{"formula": "AgIn3As2S2", "sg": "#115", "case": "neutral In vacancy (next to 4 As), simulation box of 32 atoms", "xc": "r2SCAN meta-GGA", "average outward displacement of the defect's nearest neighbors [angstrom]": -0.355, "largest atomic shift in the host crystal [angstrom]": 0.356}
{"formula": "NiZnAl4", "sg": "I41/amd", "xc": "r2SCAN meta-GGA", "cell parameter a [angstrom]": 5.800, "lattice parameter c [angstrom]": 11.41, "theoretical density [g/cm^3]": 4.013, "nearest-neighbor distance averaged over all atoms [angstrom]": 2.459, "smallest interatomic separation [angstrom]": 2.439}
{"formula": "Co4Pd", "sg": "#166", "xc": "DFT (PBEsol)", "c13 [GPa]": 131.2, "c33 [GPa]": 417.2, "c44 [GPa]": 89.18, "largest on-site spin moment [μ_B]": 1.777, "Hill-averaged Poisson ratio": 0.296, "longitudinal wave velocity of the polycrystalline aggregate [km s⁻¹]": 6.101}
{"formula": "Cu4ScInAl2S4Se4", "sg": "C2", "xc": "HSE06 hybrid DFT", "volume [A^3/atom]": 21.6}
{"formula": "La2Rh5B4", "sg": "#69", "case": "Pt-on-Rh substitution (site 1 of 3), 1-in-15 replacement", "xc": "HSE06 hybrid DFT", "electronic DOS in a window of about ±0.4 eV centered on the Fermi energy [states/eV per atom]": 0.274}
{"formula": "HgIn4As4Se", "sg": "R3m", "case": "(11-20) surface, 4.3 Å film", "xc": "DFT (PBEsol)", "IP [eV]": 5.24}
{"formula": "BaNbP2O8", "sg": "#12", "case": "Cl-on-O substitution (site 2 of 3), 1-in-24 replacement", "xc": "r2SCAN meta-GGA", "cell parameter a [angstrom]": 8.629, "cell parameter along the b axis [angstrom]": 5.411, "lattice parameter c [angstrom]": 7.727, "average distance from the dopant site to its nearest neighbor [angstrom]": 2.094, "per-atom volume change ΔV/V_0 [%]": 2.511}
{"formula": "TaMoSi2C4", "sg": "#156", "xc": "rev-vdW-DF2", "electronic DOS in a window of about ±0.2 eV centered on the Fermi energy [states/eV per atom]": 0.410}
{"formula": "ordered Sc0.5In0.25Al0.25N (110) surface", "sg": "#123", "case": "d_slab = 6.7 Å", "xc": "r2SCAN meta-GGA", "conduction band minimum below the vacuum level [eV]": 3.31}
{"formula": "AlGa2N3 (100) surface", "sg": "#36", "case": "d_slab = 4.7 Å", "xc": "MACE-MPA-0 (machine-learned potential)", "surface energy γ [J/m^2]": 1.68}
{"formula": "ordered NiTe0.5Se1.5", "sg": "#166", "case": "2D sheet, 1 layer thick", "xc": "PBEsol+DMFT", "theoretical band gap [eV]": 0.00}
{"formula": "Ir2Si", "sg": "Pnma", "case": "Co substituting for Si, 1 in 8", "xc": "HSE06 hybrid DFT", "electronic DOS in a window of about ±0.4 eV centered on the Fermi energy [states/eV per atom]": 0.277, "spin polarization near the Fermi level [%]": 7.89, "total spin moment per cell [μ_B]": 2.701, "largest on-site spin moment [μ_B]": 2.312}